DFT results

Compound  Space group  Case  Functional  Substitution energy [eV]
Ga2AsSb  P1  Sn substituting for As (site 2 of 2), 1 in 8  HSE06 hybrid DFT  1.58